Calculated properties

Q: What does PBEsol ΔSCF on r2SCAN+rVV10 geometries give for a C atom (bonded to 2 H, N and C; one of 6 alike) of gaseous tris(diethylamido)aluminium (Al(NEt2)3) (isolated molecule) (remark: its lab check passed, but lacked some of these elements)?
A: The binding energy E_b of the carbon 1s level with respect to the vacuum level on a scale anchored to one measured peak is 290.86 eV and the C 1s XPS peak shift in binding energy, referenced to C with 4 bonded H neighbours in CH4 vapour is 0.02 eV.

Q: What does r2SCAN+rVV10//rev-vdW-DF2 give for the reaction 2 Co(iPr-dad)2(g) + 9 AlH3(N(CH3)3)(g) → Co2Al9(s) + 9 N(CH3)3(g) + 12 C2H4(g) + 8 HCN(g) + 35/2 H2(g) (iPr-dad: 1,4-diisopropyl-1,4-diazabutadiene) (remark: this method missed its lab check, putting depositions too far uphill)?
A: The ZPE-uncorrected reaction energy (electronic energies only) is 21.54 eV, the Gibbs free energy of reaction at 200 °C and 1 bar partial pressure of each gas is -5.66 eV, the Gibbs free energy of reaction at 300 °C and 1 bar partial pressure of each gas is -10.67 eV and the Gibbs free energy of reaction at 400 °C and 1 bar partial pressure of each gas is -15.70 eV.

Q: What does r2SCAN+rVV10 give for MoO2Cl2 adsorbate on a clean TiO2(101) substrate (anatase phase) (coverage 0.86 per nm², intact) (remark: partly dissociated, with a bond stretched by over 18%)?
A: The net Bader charge of the adsorbate is -0.12 e and the adsorption-induced vacuum level shift is 0.55 eV.

Task: estimate the r2SCAN+rVV10//rev-vdW-DF2 result for the dissociation of adsorbed HCOOH into adsorbed COOH and H on Ru(0001) with 1.3 preadsorbed ethylbenzene molecules per nm² (1.59 nm² cell, PhEt: ethylbenzene) (remark: the same calculation in rev-vdW-DF2 missed its lab check on clean surfaces' barriers).
Answer: energy barrier for the surface reaction from the adsorbed initial state 0.02 eV and transition-state energy relative to the separately adsorbed products 1.27 eV

Q: What does r2SCAN meta-GGA give for Hf on Si's site next to O on N's site in β-Si3N4 (P63/m) (charge -3, C1 but nearly Cs symmetry)?
A: The O-Si bond distance at the defect site is 1.632 Å and the net integrated spin magnetization is 0 μB.

Q: What does transition-state theory on HSE06-D3(BJ)//r2SCAN+rVV10 give for the reaction F* + RuO4 → RuO4F* (bound by one of its O in the place of that F) on a-HfO2 with 6.7 F/nm² (1.19 nm² cell, gas at 10 Pa) (remark: r2SCAN+rVV10 missed its lab check on sticking probabilities; one patch of a glass that a learned potential made; the product can fall back, so it assumes a further step that takes 1 s; the slab has a lower form)?
A: The log10 of the net rate per site in s⁻¹ at 150 °C, ignoring competing reactions is -19.3, the log10 of the net rate per site in s⁻¹ at 250 °C, ignoring competing reactions is -18.1, the log10 of the net rate per site in s⁻¹ at 350 °C, ignoring competing reactions is -17.2 and the log10 of the net rate per site in s⁻¹ at 450 °C, ignoring competing reactions is -16.5.

Task: estimate the LAK on r2SCAN geometries result for a Ga atom (bonded to 4 O; 3.58 Å from the defect) at an O vacancy holding two H (charge +2; as one H on metal and a hydroxyl; the missing O was bonded to 3 In; nearest metals In at 2.1 Å, In at 2.5 Å, Zn at 2.8 Å, In at 2.9 Å and Zn at 3.4 Å) in amorphous 4:2:3 indium-gallium-zinc oxide (remark: such values missed their lab check; a learned potential made the glass).
Answer: ⁷¹Ga quadrupole coupling C_Q (eQV_zz/h) 15.9 MHz

Task: estimate the r2SCAN+rVV10 result for AsH3 on bare θ-TaN(0001) with an Ta outermost layer (coverage 1.12 per nm², reacted: split into AsH (on Ta) and 2 × H (on Ta), 2 As-H bonds opened) (remark: the surface is metastable, as it has a lower form).
Answer: net Bader charge of the original adsorbate species -1.98 e and ΔΦ -0.15 eV

Q: What does transition-state theory on PBEsol with r2SCAN+rVV10's prefactor give for an isolated Al adatom on Cu(100) (remark: the same calculation in r2SCAN+rVV10 missed its lab check on barriers; the prefactor is assumed, and may be tenfold off)?
A: The per-path rate constant for adatom exchange with a surface atom at 25 °C is 0.61 s⁻¹, the per-path rate constant for adatom exchange with a surface atom at 100 °C is 250 s⁻¹, the per-path rate constant for adatom exchange with a surface atom at 250 °C is 240000 s⁻¹ and the per-path rate constant for adatom exchange with a surface atom at 400 °C is 1.1e+07 s⁻¹.

Task: estimate the scalar-relativistic CCSD(T) result for an isolated neutral Sn–Os atom pair (lowest electronic state found, head-on collision, by centre-of-mass energy) (remark: not checked against measurements; lacks spin-orbit coupling, which matters here).
Answer: internuclear separation at closest approach for E = 1 eV 1.964 Å, internuclear separation at closest approach for E = 3 eV 1.895 Å, internuclear separation at closest approach for E = 10 eV 1.742 Å, internuclear separation at closest approach for E = 30 eV 1.526 Å and internuclear separation at closest approach for E = 100 eV 1.249 Å

Q: What does HSE06 on r2SCAN geometries give for an In atom (bonded to 5 O; 3.99 Å from the defect) at an O vacancy holding one H (charge +1; as H on metal; the missing O was bonded to 1 In and 2 Ga; nearest metals Ga at 1.7 Å, In at 2.0 Å, Ga at 2.8 Å, Ga at 2.9 Å and Ga at 3.3 Å) in amorphous 2:3:1 indium-gallium-zinc oxide (remark: such values missed their lab check, which had only other elements; a learned potential made the glass)?
A: The ¹¹⁵In NMR quadrupolar coupling parameter C_Q is 161 MHz.

Q: What does LAK give for BaPdAs (P-6m2, No. 187) (r2SCAN structure) (remark: without dispersion, so weakly bound layers or chains may lie too far apart)?
A: The (ρ₀λ)_a, constant mean free path is 13.3 ×10⁻¹⁶ Ω m², the product of bulk resistivity and electron mean free path for current along c, with constant mean free path is 155 ×10⁻¹⁶ Ω m² and the resistivity × mean free path (constant MFP, based on direction-averaged conductivity) is 19.2 ×10⁻¹⁶ Ω m².

Q: What does rev-vdW-DF2 give for CH3CH(CH2)CH3 overlayer on IrAl(110) with both Al and Ir exposed (1.02 nm² cell) (remark: the surface itself rearranges; a forced packing, past saturation)?
A: The work function of the adsorbate-covered surface at 6.8 per nm² is 4.12 eV and the q_Bader per adsorbate (average, 6.8 nm⁻²) is -0.39 e.

Task: estimate the DFT (PBEsol) result for Cl at an interstitial site in 3C-carborundum (in the lowest form on its migration path) (remark: a rival form or path lies close; not checked against measurements).
Answer: algebraically smallest eigenvalue of P_ij, the elastic dipole tensor, in the +1 charge state with E_F at the valence-band edge (positive if the crystal expands) 9.7 eV, intermediate principal value of the force dipole tensor (elastic dipole, positive for dilation of the crystal) in the +1 charge state, E_F at the valence band top 13.1 eV and highest principal component of the elastic dipole tensor, P_max (charge state +1, Fermi level at the valence band maximum, positive for expansion of the host) 48.1 eV

Task: estimate the r2SCAN+rVV10 with PBEsol's Born charges and ε∞ result for SrTiO3 (perovskite) ((111) film clamped to the lattice of SrVO3, space group P-1, pseudocubic axes a ≤ b ≤ c, single domain at 0 K and fixed strain) (remark: this method missed its lab check; functionals disagree over twofold along one direction; omits the quantum motion that keeps real SrTiO3 non-polar).
Answer: minimum principal static relative permittivity 190, intermediate principal value of the static permittivity tensor 225 and static relative permittivity ε_r (maximum principal value) 460

Q: What does a mean-field microkinetic model on RPBE//rev-vdW-DF2 (worse than guessing on published processes) give for thermal ALD of TiSi on Si-terminated TiSi(210) (axes b < c < a) from TiBr4, then SiH2Cl2 (doses: 10 Pa for 2 s then 100 Pa for 10 s, with 5 s purges) (remark: this model missed its lab check; no growth of TiSi; that may be false, as this functional puts deposition too far uphill; the amount may depend on the film's assumed reach)?
A: The net growth per cycle (GPC) of Si at 400 °C is 0.00 atoms/nm² and the net growth per cycle (GPC) of Ti at 400 °C is 0.00 atoms/nm².

Q: What does PBEsol on HSE06 geometries give for the model's 3 O atoms bonded to three Ga and one In in the amorphous InGaZnO4 in a stack of amorphous SiO2 on amorphous InGaZnO4 (model 2) (remark: atoms' shifts narrowly missed their lab check; one small model of the interface)?
A: The average initial-state oxygen 1s core-level binding energy shift with respect to the mean line position within the amorphous InGaZnO4 is 0.42 eV, the initial-state O 1s XPS shift (minimum, referenced to the average peak position inside the amorphous InGaZnO4 film) is 0.22 eV and the O 1s ΔBE_max (initial state, vs. a-InGaZnO4 interior mean) is 0.80 eV.

Q: What does optB88-vdW//r2SCAN+rVV10 give for the reaction Hf(NMe2)4 → C8H23HfN4* + H* (by C-H scission, on the surface's metal atoms; Hf(NMe2)4 = tetrakis(dimethylamido)hafnium) at a full inhibitor layer of aniline (bound by aniline → C6H6N* + ½ H2; 4.5 per nm²) on bare TiN(100) (1.78 nm² cell) (remark: not checked against measurements; from a constrained structure, not a true saddle)?
A: The energy of the transition state with respect to the separated reactants is 2.59 eV and the transition-state energy difference between the inhibited and uninhibited surfaces (inhibited − uninhibited, each at its best site) is 4.36 eV.

Task: estimate the scalar-relativistic PBE0 result for an isolated neutral He–In atom pair (lowest electronic state found, classical scattering by the repulsive part of the potential, by centre-of-mass energy) (remark: not checked against measurements).
Answer: momentum-transfer cross section at 100 eV 1.74 Å², momentum-transfer cross section at 300 eV 0.853 Å², momentum-transfer cross section at 1000 eV 0.352 Å² and momentum-transfer cross section at 3000 eV 0.129 Å²

Q: What does r2SCAN on r2SCAN+rVV10 geometries give for the reaction Se-Se + HF → Se-F + H-Se of one molecule with one Se-Se bond in GeSe2 with an amorphous structure (at one 2.36 Å bond picked as typical, with the attacked Se bonded to 1 Se and 1 Ge, and the leaving Se to 1 Ge and 1 Se at an angle of 98° to the bond) (remark: the same calculation in r2SCAN+rVV10 missed its lab check on reaction energies; a learned potential made the glass; the attacked bond doesn't fully break)?
A: The reaction energy ΔE referenced to the isolated molecule and the bare glass, negative if favorable is 1.23 eV.

Q: What does ωB97M-V//ωB97X-D3(BJ) give for dissociative ionization of gaseous Ta(SiH3)Cl4 by electron impact to give TaCl4 + SiH3⁺ + 2 e⁻ (remark: not checked against measurements)?
A: The thermodynamic energy threshold E_thr at 0 K is 9.83 eV.

Q: What does r2SCAN meta-GGA give for the 14 O atoms (those within 4 Å of the defect) at an O vacancy holding one H (charge +1; as H on metal; the missing O was bonded to 3 Ga; nearest metals Ga at 1.8 Å, Ga at 2.0 Å, Ga at 2.3 Å, Zn at 3.2 Å and Ga at 3.3 Å) in amorphous Ga-Zn oxide (Ga:Zn = 2:1) (remark: not checked against measurements; a learned potential made the glass; without the cell's charged background, about 0.2 eV higher per unit of positive charge)?
A: The average initial-state O 1s core-level binding energy shift relative to the same atoms in the defect-free structure is 0.22 eV.

Task: estimate the r2SCAN with HSE06 band edges result for an As-for-O substitution in Si2ON2 (disilicon dinitride oxide) (Cmc2_1, No. 36) (remark: an unsure finite-size correction; the host's gap may be too narrow; this method missed its lab check).
Answer: E(2+/3+) - E_VBM 0.42 eV, E_CBM - E(2+/3+) 6.20 eV, E(1+/2+) - E_VBM 0.88 eV and E_CBM - E(1+/2+) 5.73 eV

Task: estimate the HSE06+D3(BJ)//r2SCAN+rVV10 result for Ru6 adsorbed on clean wurtzite ZnO(10-10) (lowest form found, unreacted with the surface) (remark: the same calculation in r2SCAN+rVV10 missed its lab check; rests on an intact structure that is metastable against reacting with the surface; the program warned about an electronic state).
Answer: per-atom dissociation energy of the supported cluster into isolated adatoms 1.68 eV and energy to split into supported clusters of 4 and 2 atoms 2.72 eV

Task: estimate the ωB97M-V//ωB97X-D3(BJ) result for the unimolecular decomposition SbClBr2⁻ → Cl + SbBr2⁻ in vacuum (remark: not checked against measurements; a ground state's spin is unsure).
Answer: dissociation energy at 0 K 3.33 eV

Q: What does CCSD(T)//ωB97X-D3(BJ) give for gaseous CF2I2 (name: difluorodiiodomethane) (remark: not checked against measurements)?
A: The adiabatic ionization potential with rearrangement of the cation is 9.55 eV, the vertical electron affinity EA_v is 0.66 eV, the adiabatic electron affinity EA_ad is 1.65 eV and the vertical detachment energy of the anion is 2.52 eV.

Task: estimate the ωB97M-V/SMD//B3LYP-D4 with 12 explicit outer waters and a learned potential's vibrations result for the aqueous conversion of [Ni(C4H5O6)(H2O)4]⁺ (octahedral, triplet, ligand bound by 1 alcohol OH and 1 carboxyl O, protonated at alcohol O, carboxyl O and coordinated alcohol O) to [Ni(C4H5O6)(H2O)5]⁺ (octahedral, triplet, ligand bound by 1 carboxyl O, protonated at alcohol O ×2 and carboxyl O) (balanced by liquid water; ligand, in any protonation state: L-tartrate) (remark: not checked against measurements; unsure by about 10 kJ/mol).
Answer: change in standard Gibbs free energy at 25 °C 30.0 kJ mol⁻¹

Task: estimate the r2SCAN+rVV10 result for the reaction P-O + NH3 → P-NH2 + H-O of one molecule with one P-O bond in borophosphosilicate glass with three B and two P to 14 Si (modelled as Si28B6P4O75) (at one 1.56 Å bond picked for a low transition state, with the attacked P bonded to 4 O, and the leaving O to 1 B and 1 P at an angle of 110° to the bond) (remark: barely checked against measurements; the glass is a bond-switching model; other bonds change too; probably about 0.2 eV too low, to judge by coupled cluster on molecules; the highest of 2 saddles; includes a lasting rearrangement of the glass).
Answer: transition state energy E_TS (referenced to the free gas and pristine glass) 0.97 eV

Task: estimate the r2SCAN-D4/SMD//B3LYP-D4 result for the aqueous cleavage of the Zr-O bond of Zr(OH)2F-OZr(OH)3 (a cluster model of ZrO2) by HF2⁻ (3 further explicit waters, etchant at 1 mol/L, a path on which the metal first binds the new group) (remark: this method missed its lab check; includes the metal's uptake of water; the metal may hold too few waters; forms with a further bridge, which can be much lower, were left out).
Answer: free energy of the product complex with respect to the isolated reactants at 25 °C -138.2 kJ mol⁻¹

Q: What does HSE06 hybrid DFT give for an O atom (bonded to 2 Hf at 2.09 to 2.10 Å and 1 Zr at 2.21 Å; 2.5 Å from the defect's centre; 5.5 Å into the orthorhombic Hf0.5Zr0.5O2 from the interface) at an O vacancy (charge +2; 3.0 Å into the orthorhombic Hf0.5Zr0.5O2 from the interface) in a stack of o-Hf0.5Zr0.5O2(100) on a-SiO2 (remark: one small model of the interface; the alloy is an ordered stand-in)?
A: The q_O (IAO, ground state) is -0.82 e.

Task: estimate the CCSD(T)//ωB97X-D3(BJ) result for the gas-phase dissociation ReI4 → ReI3 + I (remark: not checked against measurements).
Answer: bond dissociation energy D_0 2.06 eV

Q: What does harmonic transition-state theory on RPBE//rev-vdW-DF2 give for the surface reaction SiH4* + Br* → SiH3* + HBr* on the Si-terminated (112) surface of tetragonal MoSi2?
A: The 200 °C forward rate constant per site at unit coverages, log10(k/s⁻¹) is -4.2, the 300 °C forward rate constant per site at unit coverages, log10(k/s⁻¹) is -1.5, the 400 °C forward rate constant per site at unit coverages, log10(k/s⁻¹) is 0.4 and the lg(k_rev/s⁻¹) at 300 °C, site-normalised, unit coverages is 5.0.